When Fe at the Si position ($\mathrm{Fe_{Si}}$) in akimotoite (MgSiO$_3$) in R$\bar{3}$, rhombohedral (dopant: Fe, 25%) is calculated with HLE16, the net spin moment of the cell is 4.001 μB and the largest spin moment on one atom is 3.611 μB.

When S at the I position ($\mathrm{S_{I}}$) in monoclinic AlSeI in C2/m, monoclinic (1-in-12 replacement) is calculated with r2SCAN+D3(BJ)-ATM (remark: doubtful), the net spin moment of the cell is 0.276 μB and the largest spin moment on one atom is 0.063 μB.

We ran BEEF-vdW on Se at the Sb position ($\mathrm{Se_{Sb}}$) in hexagonal Sr$_3$BSbO$_3$ in P6$_3$/mmc, hexagonal (1-in-6 replacement) and found that its net spin moment of the cell is 1 μB and its largest spin moment on one atom is 0.028 μB.

We ran r2SCAN on a neutral In-site vacancy ($\mathrm{V_{In}}$) (site 1 of 6) in monoclinic In$_6$NPAs$_4$ in Pm, monoclinic (24-atom simulation cell) (remark: doubtful: the moment doesn't fit the electron count, so bands are partly filled on this k-mesh) and found that its net spin moment of the cell is 0.778 μB and its largest spin moment on one atom is 0.266 μB.

We ran HSE06+D3(BJ) on a neutral Se-site vacancy ($\mathrm{v_{Se}}$) (site 6 of 7) in monoclinic ordered VPtS$_{0.5}$Se$_{3.5}$ in Pm, monoclinic (24-atom simulation cell) and found that its net spin moment of the cell is 2 μB and its largest spin moment on one atom is 1.311 μB.

We ran r2SCAN+rVV10 on As at the Zn position ($\mathrm{As_{Zn}}$) in pyrite-type ZnO$_2$ (1-in-16 replacement) and found that its net spin moment of the cell is 1 μB and its largest spin moment on one atom is 0.059 μB.

When the neutral Se self-interstitial ($\mathrm{Se_{i}}$) in cubic Cs$_2$SeCl$_6$ in Fm$\bar{3}$m, cubic (36-atom simulation cell) is calculated with r2SCAN+D3(BJ)-ATM (remark: doubtful: the moment doesn't fit the electron count, so bands are partly filled on this k-mesh), the net spin moment of the cell is 1 μB and the largest spin moment on one atom is 0.181 μB.

When a neutral Sc vacancy in YSc2Al3N6 in P-3m1 (48-atom cell) is calculated with PBEsol (remark: doubtful: the moment doesn't fit the electron count, so bands are partly filled on this k-mesh), the net spin moment of the cell is 1.648 μB and the largest spin moment on one atom is 0.233 μB.

When La at the vanadium position ($\mathrm{La_{V}}$) in L12 VPd$_3$ (1-in-8 replacement) is calculated with r2SCAN+rVV10 (remark: doubtful), the net spin moment of the cell is 10.27 μB.

We ran LDA on Cd substituting for Al (next to 8 Al and 4 W) in Ti2WAgAl8 in P4mm (1 in 16) (remark: doubtful) and found that its net spin moment of the cell is 0.001 μB.

When vanadium at the Ti position in tetragonal Li$_2$Ag$_2$TiS$_4$ in I$\bar{4}$2m, tetragonal (1-in-4 replacement) is calculated with vdW-DF-C09, the net spin moment of the cell is 1 μB and the largest spin moment on one atom is 0.912 μB.

When Tl at the Hg position ($\mathrm{Tl_{Hg}}$) in wurtzite-stannite Cu$_2$HgSiS$_4$ (1-in-4 replacement) is calculated with GAM, the net spin moment of the cell is 0.926 μB and the largest spin moment on one atom is 0.168 μB.

When a neutral La-site vacancy ($\mathrm{V_{La}}$) in double perovskite LiLa$_2$RuO$_6$ (40-atom simulation cell) is calculated with r2SCAN+D3(BJ) (remark: not the ground state), the net spin moment of the cell is 9 μB and the largest spin moment on one atom is 1.506 μB.

We ran LDA on neutral B on the Fe site ($\mathrm{B_{Fe}}$) in calcite-type FeBO$_3$ (40-atom simulation cell) and found that its net spin moment of the cell is 5 μB and its largest spin moment on one atom is 4.017 μB.

We ran PBEsol on Co at the Mg position ($\mathrm{Co_{Mg}}$) in chalcopyrite MgSiP$_2$ in I$\bar{4}$2d, tetragonal (1-in-16 replacement) and found that its net spin moment of the cell is 3 μB and its largest spin moment on one atom is 1.811 μB.

We ran TASK on Zn substituting for Ni in RhPdNiAl in F-43m (1 in 8) (remark: doubtful) and found that its net spin moment of the cell is 6.386 μB.

We ran LDA on In at the Mg position ($\mathrm{In_{Mg}}$) (site 3 of 3) in monoclinic ordered Mg$_{0.375}$Cd$_{0.25}$Zn$_{0.375}$S in Pm, monoclinic (1-in-6 replacement) (remark: doubtful: the moment doesn't fit the electron count, so bands are partly filled on this k-mesh) and found that its net spin moment of the cell is 0.555 μB and its largest spin moment on one atom is 0.168 μB.

When F at the O position ($\mathrm{F_{O}}$) (next to 2 Ge and 1 Pd) in a sheet of Pd$_2$GeO$_6$ (1-in-30 replacement) is calculated with PBEsol, the net spin moment of the cell is 1 μB and the largest spin moment on one atom is 0.473 μB.

We ran optB88-vdW on Lu at the vanadium position ($\mathrm{Lu_{V}}$) in monoclinic LaVO$_4$ (1-in-4 replacement) and found that its net spin moment of the cell is 2 μB and its largest spin moment on one atom is 0.937 μB.

When Fe at the Zr position ($\mathrm{Fe_{Zr}}$) in tetragonal ZrS in P4/nmm, tetragonal (1-in-16 replacement) is calculated with PBEsol (remark: doubtful), the net spin moment of the cell is 0.737 μB.

When Br substituting for Cl in TlCoBiCl6 in P312 (1 in 18) is calculated with r2SCAN, the net spin moment of the cell is 9 μB and the largest spin moment on one atom is 2.648 μB.

We ran PBEsol on Co at the Os position ($\mathrm{Co_{Os}}$) (site 1 of 2) in orthorhombic OsSi$_2$ in Cmce, orthorhombic (1-in-16 replacement) (remark: doubtful: the moment doesn't fit the electron count, so bands are partly filled on this k-mesh) and found that its net spin moment of the cell is 0.803 μB and its largest spin moment on one atom is 0.358 μB.

We ran LDA on H at the O position ($\mathrm{H_{O}}$) (4-fold site) in o-HfO$_2$ in Pca2$_1$, orthorhombic (1-in-16 replacement) (remark: doubtful: the moment doesn't fit the electron count, so bands are partly filled on this k-mesh) and found that its net spin moment of the cell is 0.873 μB and its largest spin moment on one atom is 0.150 μB.

We ran HLE16 on a neutral Sr-site vacancy ($\mathrm{V_{Sr}}$) (site 2 of 2) in monoclinic NaSr$_2$LaS$_4$ in P2/m, monoclinic (32-atom simulation cell) and found that its net spin moment of the cell is 2.001 μB and its largest spin moment on one atom is 0.324 μB.